Computed values

the reaction Ni(iPr-amd)* + H* → Ni* + HiPr-amd* on Ni/Si-terminated NiSi(010) (axes b < a < c), HiPr-amd: N,N'-diisopropylacetamidine, iPr-amd: N,N'-diisopropylacetamidinate
functional: rev-vdW-DF2
d$_{TS}$(Ni-N), breaking bond: 3.40 Å
N-H bond length in the transition state (forming bond): 1.40 Å
rigid-slab imaginary frequency at the first-order saddle point, given as a positive number: 963 cm⁻¹
net adsorbate charge at the transition state from Bader analysis: -0.84 e
zero-point energy correction to the forward activation energy: -0.05 eV